Mg5Pt3 in Cmmm, no. 65 was studied in PBEsol, where its density of states within about 0.2 eV of the Fermi level equals 0.312 states/eV per atom, its shear modulus (Hill average) equals 33.75 GPa, its Young's modulus (Hill average) equals 90.98 GPa, its Poisson's ratio (Hill average) equals 0.348, its longitudinal speed of sound in a polycrystal equals 4.020 km/s and its transverse speed of sound in a polycrystal equals 1.941 km/s.
Pt4Cu3 in R3, no. 146 was studied in vdW-DF-cx, where its density of states within about 0.2 eV of the Fermi level equals 0.814 states/eV per atom.
Within r2SCAN, HfNiCuSi2 in I-4m2, no. 119 is found to have a density of states within about 0.2 eV of the Fermi level of 0.246 states/eV per atom.
TiNiZnIn in F-43m, no. 216 was studied in HSE06, where its density of states within about 0.2 eV of the Fermi level equals 0.392 states/eV per atom, its mean Fermi velocity equals 5.381 10⁵ m/s, its shear modulus (Hill average) equals 44.50 GPa, its Young's modulus (Hill average) equals 119.8 GPa, its elastic constant C11 equals 157.8 GPa and its elastic constant C12 equals 115.9 GPa.
VO in P-62m, no. 189 was studied in r2SCAN, where its density of states within about 0.2 eV of the Fermi level equals 0.739 states/eV per atom, its spin polarisation near the Fermi level equals 83.85 % and its largest spin moment on one atom equals 1.054 μB.
Within r2SCAN, BaAg2Sn2 in I4/mmm, no. 139 (+0.75% isotropic strain within the (100) plane) is found to have a density of states within about 0.2 eV of the Fermi level of 0.361 states/eV per atom, an energy relative to the unstrained cell of 1.066 meV/atom and a mean in-plane stress, positive in tension of 0.822 GPa.
Within r2SCAN, Mn8N in Fm-3m, no. 225 is found to have a density of states within about 0.2 eV of the Fermi level of 0.937 states/eV per atom, a spin polarisation near the Fermi level of -51.27 % and a largest spin moment on one atom of 3.936 μB.
Within OFR2, tetragonal SrCuO2 is found to have a density of states within about 0.2 eV of the Fermi level of 0.176 states/eV per atom and a mean Fermi velocity of 6.843 10⁵ m/s.
Within r2SCAN, B19 VPt (under uniaxial strain of +4.5% in the [001] direction) is found to have a density of states within about 0.2 eV of the Fermi level of 1.033 states/eV per atom, a mean Fermi velocity of 3.152 10⁵ m/s, an energy relative to the unstrained cell of 25.77 meV/atom and a uniaxial stress, positive in tension of 12.35 GPa.
SnCGeSi5 in Pmm2 (+4.5% shear strain between [001] and [010]) was studied in GFN1-xTB (tight binding), where its density of states within about 0.2 eV of the Fermi level equals 0.101 states/eV per atom, its energy relative to the unstrained cell equals 5.952 meV/atom and its shear stress equals 2.076 GPa.
Within HISS, beta-Ti3Au is found to have a density of states within about 0.2 eV of the Fermi level of 0.649 states/eV per atom.
AgCu3Ga2 in P3m1, no. 156 (constrained to the AgCu3Al2 lattice) was studied in SCAN, where its density of states within about 0.2 eV of the Fermi level equals 0.286 states/eV per atom.
HfTa2NbC4 in P4/mmm, no. 123 was studied in HSEsol, where its density of states within about 0.2 eV of the Fermi level equals 0.268 states/eV per atom.
ZrCo3B in Pm-3m, no. 221 (constrained to the ZrRh3B lattice) was studied in LDA, where its density of states within about 0.2 eV of the Fermi level equals 0.374 states/eV per atom and its largest spin moment on one atom equals 0.000 μB.
D03 Fe3Ga (at a pressure of 2 GPa) was studied in LDA, where its density of states within about 0.2 eV of the Fermi level equals 0.980 states/eV per atom, its mean Fermi velocity equals 2.095 10⁵ m/s, its spin polarisation near the Fermi level equals -4.99 % and its largest spin moment on one atom equals 2.290 μB. In experiments on Fe3Ga (Fm-3m) at ambient pressure, the ordered moment is 2.18 μB (for Fe, 298 K, site D).
VPd2Pt in P4/mmm, no. 123 (-2.4% isotropic strain within the (100) plane) was studied in LDA, where its density of states within about 0.2 eV of the Fermi level equals 1.035 states/eV per atom, its mean Fermi velocity equals 2.444 10⁵ m/s, its spin polarisation near the Fermi level equals 83.76 %, its largest spin moment on one atom equals 1.154 μB, its energy relative to the unstrained cell equals 18.23 meV/atom and its mean in-plane stress, positive in tension equals -8.999 GPa.